Si0.5Ge0.5(100)-2×1 with 1 ML of H (one on every dimer atom), surface Si atom (bonded to H, Si and Ge, and to O of the adsorbate; level with the adsorbate-free surface's top heavy atom) beside reacted tBuOH (split into C4H9O (on Si) and H (on Ge)), adsorbed at an areal density of 0.82/nm² by r²SCAN on r²SCAN+rVV10 geometries (remark: one random arrangement of the alloy; other products may be lower) → Q_Bader of Si (ground state) 1.63 e, Bader charge of Si with the core hole (hole charge included) 0.76 e
LiF(100), ligand transfer F* + SiH4 → H* + SiH3F, which hands H to a top Li atom (originally bonded to 5 F), 1.18 nm² cell by r²SCAN+rVV10 (remark: not checked against measurements; the product has a lower form) → reaction energy ΔE = E(separated products) − E(separated reactants) 3.50 eV
C2/m β-Ga2O3 as a free-standing (100) film of 6 cation layers, indexed on a 12.2 × 3.0 × 5.8 Å cell, 2×1 cell, bare, doped with 1 Mg for Ga and 1 interstitial H per 35 Å² cell, dopants in the outermost cation layer by r²SCAN+rVV10 (remark: not checked against measurements) → solution energy (taking up rock-salt MgO and H2O and giving off β-Ga2O3) -0.550 eV per Mg, change in vacuum-level offset upon doping (face nearer the dopants minus far face) -1.10 eV
Ni2Al3 in P-3m1, Co migration by the vacancy mechanism, on Al's site, paired with a vacancy of Al by RPBE on r²SCAN geometries (remark: not checked against measurements; an upper bound; activation energies built on it missed their lab check) → in-plane migration barrier, (001) plane 0.97 eV, upper bound on the barrier to 3D long-range migration, Em 1.14 eV, energy of the highest solute–vacancy exchange transition state above the lowest-energy solute–vacancy pair 0.94 eV
breaking of the Hf-O bond by HF(aq) in hafnium silicate modeled as the cluster Hf(OH)3-OSi(OH)3, microsolvated by 3 extra waters, 1 mol/L etchant, metal binds the entering ligand first by ωB97M-V/SMD//B3LYP-D4 (remark: this method missed its lab check; includes the metal's uptake of water; the metal may hold too few waters; forms with a further bridge, which can be much lower, were left out) → ΔE_elec of TS1 (Hf-F formation) vs. separated reactants -113.7 kJ/mol
lone Nb adatom at a step of Mo(110) whose edge runs along a close-packed row by r²SCAN+rVV10 (remark: the slab's magnetism may be an artefact) → adatom energy at the step bottom relative to the terrace -0.857 eV
amorphous In-Zn oxide (In:Zn = 2:1), In atom (neighbours O at 2.07, 2.18, 2.18, 2.20 and 2.32 Å; H at 2.00 Å; nearest metal In at 3.06 Å; 2.0 Å from the defect) at an O vacancy holding one H (charge 0; as H on metal; the missing O was bonded to 3 In; nearest metals In at 1.8 Å, In at 2.3 Å, In at 2.3 Å, Zn at 3.1 Å and In at 3.5 Å) by LAK on r²SCAN geometries (remark: not checked against measurements; a learned potential made the glass; it may ionize in a larger cell; the isotropic part lacks core polarization; this form is never the stable one in HSE06) → A_iso(¹¹⁵In) 299 MHz, weakest principal hyperfine coupling to the indium-115 nucleus 276 MHz, ¹¹⁵In HFCC (intermediate-magnitude principal component) 279 MHz, ¹¹⁵In hyperfine coupling tensor principal component (largest in magnitude) 341 MHz
Cd-substituted GaSb (F-43m, Ga-site dopant fraction 6.25%, dopant concentration 1.1×10²¹ cm⁻³), non-SOC calculation, ordered array of charge-neutral dopants, undoped r2SCAN+rVV10 cell parameters by r²SCAN (remark: the same calculation in HSE06 missed its lab check) → calculated Eg(charged) − Eg(neutral) for the undoped host with as many holes in jellium 0.001 eV, shift of the absorption edge to higher energy in the dopant-free host with the same number of holes in jellium 0.710 eV, m*_opt (undoped host + jellium, same hole concentration) 0.350 m_e, unscreened ħω_p (undoped host, same hole concentration in jellium) 2.08 eV